Computed values

compound; space group; case; functional; remark; result; measured
NaScW2O8; No. 164; constrained to the NaAlW2O8 lattice; DFT-PBEsol; -; "onset of strong absorption (10 per μm) 4.365 eV; reflectance at 589 nm 13.38 %; refractive index at 589 nm 2.153; extinction coefficient at 589 nm 0.000; refractive index at 193 nm 1.973; extinction coefficient at 193 nm 1.105"; -
Hf2C; No. 164; -; DFT-PBEsol; -; "elastic constant C13 63.04 GPa; elastic constant C33 274.7 GPa; elastic constant C44 33.08 GPa; Poisson's ratio (Hill average) 0.288; longitudinal speed of sound in a polycrystal 4.296 km/s; transverse speed of sound in a polycrystal 2.343 km/s"; -
YbMnSb2; No. 129; spin-parallel state; rVV10+SOC; 4f moments left out; magnetic moment 0.76 μB per atom; -
ZrAgZn2; No. 225; -; rSCAN; -; volume 16.6 Å³ per atom; -
Co3Ni5; I-4m2; -; DFT-PBEsol; -; "density of states within about 0.2 eV of the Fermi level 1.207 states/eV per atom; spin polarisation near the Fermi level -76.64 %; shear modulus (Hill average) 116.7 GPa; Young's modulus (Hill average) 300.2 GPa; elastic constant C11 327.8 GPa; elastic constant C12 179.2 GPa"; -
PbS (lead sulfide); No. 186; (0001) in-plane biaxial strain of +1%; DFT (LDA); -; calculated band gap 0.15 eV; unstrained PbS (cubic, Fm-3m): band gap 0.41 eV (298 K)
Eu2SiN2O2; No. 164; -; SevenNet-0 (machine-learned potential); without LO-TO splitting; highest zone-center phonon 1083 cm⁻¹; -
Li2BaCrO4; No. 121; -; r²SCAN+SOC; -; magnetic moment 0.25 μB per atom; -